Simulation summary

Task: estimate the HSE06 result for Cu4Al (P21/m, monoclinic) (remark: doubtful: it includes the strain energy of another functional's geometry).
Answer: formation energy -0.15 eV per atom